Computed values

r2SCAN+rVV10 predicts that Cu1 Se2 Te1 Th1 Tl1 (#63) has an ε(0) of 17.8.